As1 Ba3 Ca3 P5 [#146] | r²SCAN | electron effective mass: 0.29 m_0
Ca1 Hg1 I2 [#166] | WC (remark: doubtful: it relaxed to a cell whose proportions differ from the given one's by over 8%) | electron effective mass: 0.72 m_0
Ba3Si2GeO9 [R-3m] | mBJ | electron effective mass: 0.43 m_0
columbite-type tin dioxide | GGA-PBEsol | electron effective mass: 0.17 m_0 [experiment: SnO2 (rutile, P42/mnm): electron mass = 0.24 m_e]
Ir4SbAs3S4 [R3] | r²SCAN | electron effective mass: 0.76 m_0
Al2Ga3P2As3 [Cm] | GGA-PBEsol (remark: doubtful: two programs disagree under PBEsol) | electron effective mass: 0.35 m_0
Al2 Mg1 Se4 [#166], 2D sheet, thickness of 2 layers | HSE06+D3 | electron effective mass: 0.17 m_0
Li3 O2 P1 S2 [#42] | PBEsol+D3(BJ) | electron effective mass: 0.65 m_0
Cl2 Nb1 Se2 [#2], 2D sheet, thickness of 2 layers | HSE06+D3 | electron effective mass: 3.08 m_0
ordered Cs0.75Rb0.25MgP [#107] | DFT-LDA (remark: doubtful: the result may owe much to the strain of another method's geometry) | electron effective mass: 0.16 m_0
ordered RhPSe0.25S0.75 [#146] | BEEF-vdW (remark: doubtful) | electron effective mass: 0.56 m_0
Lu2NbVO8 [I-4m2] | r²SCAN | electron effective mass: 1.51 m_0
GaAlSb2 [Pmn21] | r²SCAN | electron effective mass: 0.16 m_0
F6 Ga1 Nb1 [#225] | GGA-PBEsol (remark: doubtful) | electron effective mass: 5.80 m_0
Sr3AsBi [Pmmn] | r2SCAN+SOC | electron effective mass: 0.23 m_0
At4 Cd1 Sn1 [#11] | r2SCAN+rVV10 | electron effective mass: 0.27 m_0
BiSbSe3 [Pmn21], sheet, 1 layer | DFT-LDA | electron effective mass: 0.13 m_0
ordered AlP0.8Sb0.2 [#8] | GGA-PBEsol (remark: doubtful) | electron effective mass: 0.32 m_0
Au1 La1 S1 Sr1 Te2 [#63] | HISS+SOC (remark: doubtful) | electron effective mass: 0.74 m_0
I2 S2 Zr1 [#12] | HISS+SOC (remark: doubtful) | electron effective mass: 1.82 m_0
Br2 Nb1 Se2 [#12] | HISS+SOC | electron effective mass: 1.21 m_0
ordered Mg0.5Hg0.25Zn0.25Se [#121] | r²SCAN | electron effective mass: 0.15 m_0
ordered InTe0.5S0.5 [#31] | GGA-PBEsol | electron effective mass: 0.18 m_0
nickel dioxide (NiO2) [#186] | HSE06+D3 | electron effective mass: 0.85 m_0